Simulation summary

Calculations on Ag1 Pd1 [P6̄m2, hexagonal] with optB88-vdW yield a density of states within about 0.2 eV of the Fermi energy of 0.472 states/eV per atom and a mean Fermi speed of 6.504 10⁵ m/s. With DFT (r2SCAN), we obtain for the (001) surface of N1 Sc2 [I4₁/amd, tetragonal] (11.8 Å thick film) a density of states within about 0.2 eV of the Fermi energy of 0.963 states/eV per atom. Calculations on the (001) surface of Ga3 Mg2 Pd2 [C2/m, monoclinic] (18.6 Å thick film) with r2SCAN+SOC yield a density of states within about 0.2 eV of the Fermi energy of 0.320 states/eV per atom. With DFT (r2SCAN), we obtain for Ag1 Pt1 [Pmmn, orthorhombic] (remark: doubtful) a density of states within about 0.2 eV of the Fermi energy of 0.386 states/eV per atom and a mean Fermi speed of 8.521 10⁵ m/s. Calculations on the (110) surface of Sc2ZnGa [Fm-3m] (11.7 Å film) with DFT (r2SCAN) yield a density of states within about 0.2 eV of the Fermi energy of 0.888 states/eV per atom. Calculations on the (010) surface of Ge1 S5 Sc5 [C2/m, monoclinic] (7.8 Å thick film) with v2-sregTM yield a density of states within about 0.2 eV of the Fermi energy of 0.322 states/eV per atom. Calculations on the (100) surface of In3AlSb4 [C2/m] (7.0 Å film) with DFT (r2SCAN) (remark: doubtful) yield a density of states within about 0.2 eV of the Fermi energy of 0.289 states/eV per atom. Calculations on the (001) surface of O5 Sc4 [I4/m, tetragonal] (6.5 Å thick film) with DFT (r2SCAN) yield a density of states within about 0.2 eV of the Fermi energy of 0.370 states/eV per atom.